First-principles data

a collision-limit estimate on ωB97M(2)//PBE0-D3(BJ) gives the gas-phase reaction In(SiMe3)Cl2 → InCl2 + SiMe3 (remark: not checked against measurements) a log10 of the upper-bound first-order rate constant (s⁻¹) in the high-pressure limit at 200 °C of -12.7, a log10 of the upper-bound first-order rate constant (s⁻¹) in the high-pressure limit at 300 °C of -7.3 and a log10 of the upper-bound first-order rate constant (s⁻¹) in the high-pressure limit at 400 °C of -3.5.
r2SCAN-D4//ωB97X-D3(BJ) predicts that the gas-phase dissociative ionization e⁻ + Li(MeCp) → Li⁺ + MeCp + 2 e⁻ (remark: not checked against measurements) has a minimum energy thermochemically required for the reaction at 0 K of 8.67 eV.
transition-state theory on r2SCAN-D4//PBE0-D3(BJ) with Lindemann falloff predicts that the gas-phase reaction Zr(N(CH3)2)3Cp → Zr(CH3NCH2)(N(CH3)2)Cp + HN(CH3)2 (remark: the same calculation in ωB97M-V missed its lab check on main-group rates; the saddle lies below the separated products) has a common logarithm of the gas-phase rate coefficient in s⁻¹ at 300 °C, N2 pressure 100 Pa of 0.2.
r2SCAN+rVV10 on rescaled rev-vdW-DF2 geometries gives Sb substituting for one Si atom in the top layer of the Co/Si-terminated CoSi(100) surface (remark: the same calculation in rev-vdW-DF2 missed its lab check on pure metals; the slab may have a lower magnetic state; the clean slab may be magnetic) a ΔE_sub (Sb from SbH3(g) − 3/2 H2(g), Si to Si(s)) of -1.45 eV.